{"formula": "Ca2Cu(Te2O4F2)(TeO3)2", "sg": "P-1", "xc": "r2SCAN+U", "net magnetic moment [μB/atom]": 0.00}
{"formula": "Ti4NbFe5", "sg": "P4/mmm", "xc": "r²SCAN", "net magnetic moment [μB/atom]": 0.00}
{"formula": "Ni14RhCu", "sg": "Amm2", "xc": "r²SCAN", "net magnetic moment [μB/atom]": 0.68}
{"formula": "Na2Cu(C5O5)2·6H2O", "sg": "P-1", "xc": "r2SCAN+rVV10", "net magnetic moment [μB/atom]": 0.02}